First-principles data

| compound | space group | functional | result |
|---|---|---|---|
| Sr3MgTc2O9 | P-3m1 | r²SCAN | mean Tc spin magnetic moment including the spin polarization it induces 1.65 μB |
| NASICON-type Na4Fe2(PO4)3 | - | r2SCAN+U | mean Fe spin magnetic moment including the spin polarization it induces 4.5 μB |
| BaCoNb2O8 | P-1 | r2SCAN+U | mean Co spin magnetic moment including the spin polarization it induces 1 μB |
| Hf2CrZn | P4/mmm | r²SCAN | mean Cr spin magnetic moment including the spin polarization it induces 1.48 μB |